DFT results

HgSnAs$_{2}$ (space group I$\bar{4}$2d, no. 122)
functional: r²SCAN with spin-orbit coupling
E$_{inv}$ (r2SCAN, negative for inverted bands): -1.07 eV